Simulation summary

Compound  Symmetry  Theory  Remark  Formation energy per atom [eV atom⁻¹]  measured
ordered Ba1.5Ca0.5HfSe4  P-3m1, trigonal  SevenNet-l3i5 (machine-learned potential)  -  -1.62  -
MoTaSSe3  P3m1, trigonal  optB88-vdW  doubtful: it includes the strain energy of another functional's geometry  -0.77  -
AgNa2F3  P-3m1, trigonal  PET-MAD-S 1.6+D3(BJ) (machine-learned potential)  -  -2.39  -
Ge2Ga2Te5  P-3m1  r2SCAN  doubtful: it includes the strain energy of another functional's geometry  -0.12  -
TaHf2Cr4Mo  Pmmm  r2SCAN  -  0.46  -
Sc3Mg5  I4/mmm, tetragonal  PBEsol  -  -0.03  -
MnScO3  P21/c, monoclinic  MS1  not the ground state; doubtful: it includes the strain energy of another functional's geometry  -2.83  -
Cu2Ni5Cr  I4/mmm, tetragonal  r2SCAN  -  0.04  -
Al2B4SbPAs4  Cm, monoclinic  PBEsol  -  0.03  -
SnMgSeTe  P3m1, trigonal  N12  doubtful: it includes the strain energy of another functional's geometry  -0.41  -
Ni5CoFe6  P2/m, monoclinic  LDA  doubtful: it includes the strain energy of another functional's geometry  -0.01  -
ScC2  C2/m  WC  doubtful: it includes the strain energy of another functional's geometry  -0.35  -
Pb2CdSnS4  Pmm2  SevenNet-0 (machine-learned potential)  -  -0.49  -
MoRaF6  R-3m, rhombohedral  mBEEF  doubtful: it includes the strain energy of another functional's geometry  -3.26  -
Ta2PtTe6  C2/m, monoclinic  PET-MAD-S 1.6 (machine-learned potential)  doubtful: it includes the strain energy of another functional's geometry  -0.43  -
Hf3VFe4  P4/mmm  N12  -  -0.31  -
Ag3AsSe4  P-43m  r2SCAN  -  -0.07  -
Ca3WO6 (tricalcium tungstate)  Fm-3m, cubic  PBEsol  -  -2.65  Ca3WO6 (P21/c): formation enthalpy -2933 kJ/mol, or -3.0399 eV/atom (298 K)
C14N2H6SeO  P1  r2SCAN+D4  -  -0.02  -
RuCoNi  P3m1  RPA@PBEsol  doubtful: it includes the strain energy of another functional's geometry  0.10  -
SnRh  C2/m, monoclinic  r2SCAN  -  -0.40  -
CdV  P21/m, monoclinic  PBEsol  -  0.24  -
Cs5CuAs2  R-3m  PBEsol  -  -0.31  -
AlBNAs  P3m1, trigonal  HSE06  doubtful: it includes the strain energy of another functional's geometry  -0.15  -